When a (001)-oriented surface of orthorhombic KLiCu2Cl4 [#23] (t_film = 4.0 Å) is calculated with HSE06, the IP is 6.47 eV.